Calculated properties

MoSSe (space group Pmma, no. 51), 2D sheet, 1 layer
functional: rev-vdW-DF2
heat of formation: -0.79 eV/atom

ZnSi2O5 (space group Cmcm, no. 63)
functional: MACE-MPA-0+D3(BJ) (machine-learned potential)
heat of formation: -2.43 eV/atom

LaScGa2 (space group Fm-3m, no. 225)
functional: DFT (LDA)
remark: doubtful: it includes the strain energy of another functional's geometry
heat of formation: -0.54 eV/atom

TaCo2Ni (space group R-3m)
functional: DFT-HSE06
remark: doubtful: it includes the strain energy of another functional's geometry
heat of formation: 0.07 eV/atom

LaAlB2O6 (space group R-3, no. 148)
functional: DFT-r2SCAN
heat of formation: -3.15 eV/atom

Ca3Pt3Ni2PdGe6 (space group F222, no. 22)
functional: DFT-r2SCAN
heat of formation: -0.71 eV/atom

MoNi3 (space group P63/mmc, no. 194)
functional: DFT-r2SCAN
heat of formation: 0.01 eV/atom

Ag4AlGa3Te8 (space group Cm, no. 8)
functional: DFT-HSE06
remark: doubtful: it includes the strain energy of another functional's geometry
heat of formation: -0.35 eV/atom

TlAsP2Se6 (space group P21, no. 4)
functional: DFT-r2SCAN
heat of formation: -0.21 eV/atom

MgZn3Se2TeS (space group Cm, no. 8)
functional: r2SCAN-L
heat of formation: -0.87 eV/atom

Au2Ag (space group Pnma, no. 62)
functional: MACE-MPA-0 (machine-learned potential)
heat of formation: -0.05 eV/atom

CrCo8 (space group I4/mmm)
functional: MACE-MPA-0 (machine-learned potential)
heat of formation: 0.05 eV/atom